crystal & symmetry & system & functional & remark & result \\
\hline
MgPt4Pd4 & I4/mmm & - & PBEsol+DMFT & - & largest lasting moment of a d shell in the paramagnet 0.053 μB; largest instantaneous moment of a d shell 0.707 μB; mass enhancement of the quasiparticles 1.039 \\
InGaAl3P5 & Cm & neutral missing P atom (site 3 of 5), 30-atom cell & r2SCAN & - & calculated widest gap near the Fermi level 0.442 eV; calculated gap between filled and empty levels 0.000 eV \\
VCo8(110) surface & I4/mmm & 15.7 Å film & PBEsol & doubtful & mean distance to the nearest neighbour 2.412 Å; distance between the film's outermost nuclei 13.85 Å; shortest distance between two atoms 2.380 Å \\
Sc6RhAs2(10-10) surface & P-62m & 19.0 Å film & r2SCAN & - & mean distance to the nearest neighbour 2.747 Å; distance between the film's outermost nuclei 17.52 Å; shortest distance between two atoms 2.570 Å \\
MgZn3S3Te & Pm & - & PET-OMat-S (machine-learned potential) & - & bulk modulus 57 GPa \\
W5Ag & - & (010) thin film, about 14 Å thick ({100} on the underlying cubic axes) & HSE06 & - & work function 4.3 eV \\
Ti3AgTe6(10-10) surface & R-3 & 7.6 Å film & PBEsol & - & mean distance to the nearest neighbour 2.632 Å; distance between the film's outermost nuclei 6.862 Å; shortest distance between two atoms 2.561 Å \\
HfSnS3Te & Cm & neutral missing Hf atom (5-fold site), 24-atom cell & HISS & - & density of states within about 0.4 eV of the Fermi level 0.024 states/eV per atom \\